DFT results

compound; space group; case; theory; remark; average distance between the defect Si and its 2 neighbouring P atoms in a supercell of 64 lattice sites sampled at a single k-point [Å]; average P–P bond length over 3 bonds to the defect P in a 64-site supercell with one k-point [Å]
zinc-blende InP; F-43m; P on In's site next to Si on In's site, charge +1, Cs symmetry; RPBE at r²SCAN's lattice; "the defect has a further local mode, which wasn't calculated; further local modes may be missing"; 2.259; 2.297